Formula; Symmetry; Theory; Calculated E_g^dir [eV]; Calculated E_g^SOC [eV]
CuLuS2; P3m1; DFT-HSE06; 3.13; 2.40